First-principles data

OsTe2 (Pa-3) was studied in QSGW, where its lowest direct quasiparticle bandgap at the QSGW level equals 0.87 eV.

Within QSGW, tetragonal GeSi₄O₂S₄ (I4̄m2, tetragonal) is found to have a lowest direct quasiparticle bandgap at the QSGW level of 4.53 eV.